{"compound": "barium europium niobium oxide (Ba2EuNbO6)", "space_group": "Fm-3m", "method": "r²SCAN", "formation energy [eV/atom]": -3.2}